crystal	case	theory	remark	result
gaseous Zn(OSiMe3)2⁺	doublet, cation of: bis(trimethylsiloxo)zinc	ωB97X-D3(BJ)	-	Hirshfeld charge q(Zn) 0.73 e; least positive Hirshfeld charge on one trimethylsiloxo ligand -0.24 e; most positive Hirshfeld charge on one trimethylsiloxo ligand 0.51 e; Hirshfeld spin population ρ_spin(Zn) 0.01; lowest Hirshfeld spin population on one trimethylsiloxo ligand 0.00; highest Hirshfeld spin population on one trimethylsiloxo ligand 0.99
gaseous Zn(SiH3)⁻	singlet, anion of: (silyl)zinc	ωB97X-D3(BJ)	-	Hirshfeld charge q(Zn) -0.38 e; net Hirshfeld charge of the SiH3 fragment -0.62 e
gaseous ZnFI	name: fluoroiodozinc	ωB97X-D3(BJ)	-	Hirshfeld charge q(Zn) 0.56 e; Hirshfeld charge q(F) -0.37 e; Hirshfeld charge q(I) -0.19 e
gaseous Zn(NCO)2	name: bis(isocyanato)zinc	ωB97X-D3(BJ)	-	Hirshfeld charge q(Zn) 0.74 e; Hirshfeld charge on each isocyanato ligand -0.37 e
gaseous ZnCl2(OH2)⁻	doublet, in loosely held pieces, anion of: aquadichlorozinc	ωB97X-D3(BJ)	-	Hirshfeld charge q(Zn) 0.06 e; charge on each chlorine atom by Hirshfeld partitioning -0.45 e; Hirshfeld spin population ρ_spin(Zn) 0.81; Hirshfeld spin on each Cl 0.10
gaseous ZnEtCl⁻	doublet, anion of: chloro(ethyl)zinc	ωB97X-D3(BJ)	-	Hirshfeld charge q(Zn) -0.04 e; Hirshfeld partial charge on the ethyl (Et) ligand -0.43 e; Hirshfeld charge q(Cl) -0.53 e; Hirshfeld spin population ρ_spin(Zn) 0.76; Hirshfeld-integrated spin density on the ethyl moiety 0.18; Hirshfeld spin population ρ_spin(Cl) 0.07
gaseous ZnEtI	name: ethyliodozinc	ωB97X-D3(BJ)	-	Hirshfeld charge q(Zn) 0.46 e; Hirshfeld partial charge on the ethyl (Et) ligand -0.19 e; Hirshfeld charge q(I) -0.27 e
gaseous ZnMe(hmds)	name: (bis(trimethylsilyl)amido)(methyl)zinc	ωB97X-D3(BJ)	-	Hirshfeld charge q(Zn) 0.53 e; Hirshfeld partial charge on the methyl (Me) ligand -0.21 e; Hirshfeld charge on the bis(trimethylsilyl)amido ligand -0.31 e
gaseous ZnH(NMe2)⁺	doublet, cation of: (dimethylamido)hydridozinc	ωB97X-D3(BJ)	-	Hirshfeld charge q(Zn) 0.63 e; Hirshfeld partial charge on the terminal hydrogen bound to the central zinc -0.08 e; Hirshfeld group charge q(NMe₂) 0.45 e; Hirshfeld spin population ρ_spin(Zn) 0.04; Hirshfeld spin density on the terminal H of the central Zn atom -0.01; Hirshfeld spin population of the NMe2 group 0.97
gaseous Zn(OtBu)⁺	singlet, cation of: (tert-butoxo)zinc	ωB97X-D3(BJ)	the ion is at best metastable	Hirshfeld charge q(Zn) 0.94 e; Hirshfeld charge on the tert-butoxide ligand 0.06 e
gaseous Zn(EtCp)2⁺	doublet, cation of: bis(ethylcyclopentadienyl)zinc	ωB97X-D3(BJ)	-	Hirshfeld charge q(Zn) 0.51 e; least positive Hirshfeld charge on one ethylcyclopentadienyl ligand -0.01 e; most positive Hirshfeld charge on one ethylcyclopentadienyl ligand 0.49 e; Hirshfeld spin population ρ_spin(Zn) 0.01; lowest Hirshfeld spin population on one ethylcyclopentadienyl ligand 0.03; highest Hirshfeld spin population on one ethylcyclopentadienyl ligand 0.97
gaseous ZnEt2(py)⁻	doublet, anion of: diethyl(pyridine)zinc	ωB97X-D3(BJ)	-	Hirshfeld charge q(Zn) 0.42 e; Hirshfeld charge q(Et) of each ethyl ligand -0.39 e; Hirshfeld charge on the pyridine ligand -0.62 e; Hirshfeld spin population ρ_spin(Zn) 0.02; Hirshfeld spin population on each ethyl ligand 0; Hirshfeld spin population on the pyridine ligand 0.98
gaseous Zn(allyl)⁺	singlet, cation of: (allyl)zinc	ωB97X-D3(BJ)	-	Hirshfeld charge q(Zn) 0.73 e; total Hirshfeld charge of the allyl fragment 0.27 e
gaseous ZnEt2(OMe2)	name: (dimethyl ether)diethylzinc	ωB97X-D3(BJ)	-	Hirshfeld charge q(Zn) 0.43 e; Hirshfeld charge q(Et) of each ethyl ligand -0.28 e; Hirshfeld charge on the dimethyl ether ligand 0.12 e
gaseous ZnH(NiPr2)⁻	doublet, anion of: (diisopropylamido)hydridozinc	ωB97X-D3(BJ)	the ion is at best metastable	Hirshfeld charge q(Zn) -0.07 e; Hirshfeld partial charge on the terminal hydrogen bound to the central zinc -0.25 e; Hirshfeld charge on the diisopropylamido ligand -0.68 e; Hirshfeld spin population ρ_spin(Zn) 0.71; Hirshfeld spin density on the terminal H of the central Zn atom 0.08; Hirshfeld spin population on the diisopropylamido ligand 0.20
gaseous Zn(OiPr)⁺	singlet, cation of: isopropoxozinc	ωB97X-D3(BJ)	the ion is at best metastable	Hirshfeld charge q(Zn) 0.97 e; total Hirshfeld charge of the OCH(CH₃)₂ fragment 0.03 e